Computed values

transition-state theory with Eckart tunneling on r2SCAN-D4//ωB97X-D3(BJ) gives the gas-phase reaction MoH2Cp2 + Si(NH2)4 → MoH(NHSi(NH2)3)Cp2 + H2 (second reactant: a molecular model of an amino group; surface modeled: silicon nitride) (remark: not checked against measurements) a log10 of the high-pressure-limit rate constant (cm³ molecule⁻¹ s⁻¹) at 100 °C of -52.6, a log10 of the high-pressure-limit rate constant (cm³ molecule⁻¹ s⁻¹) at 200 °C of -44.6, a log10 of the high-pressure-limit rate constant (cm³ molecule⁻¹ s⁻¹) at 300 °C of -39.4 and a log10 of the high-pressure-limit rate constant (cm³ molecule⁻¹ s⁻¹) at 400 °C of -35.8.

transition-state theory with Eckart tunneling on PW6B95-D3(BJ)//ωB97X-D3(BJ) gives the gas-phase ligand exchange BBr3 + BCl3 → BBr2Cl + BBrCl2 (remark: not checked against measurements) a log10 of the high-pressure-limit rate constant (cm³ molecule⁻¹ s⁻¹) at 100 °C of -23.5, a log10 of the high-pressure-limit rate constant (cm³ molecule⁻¹ s⁻¹) at 200 °C of -21.6, a log10 of the high-pressure-limit rate constant (cm³ molecule⁻¹ s⁻¹) at 300 °C of -20.3 and a log10 of the high-pressure-limit rate constant (cm³ molecule⁻¹ s⁻¹) at 400 °C of -19.4.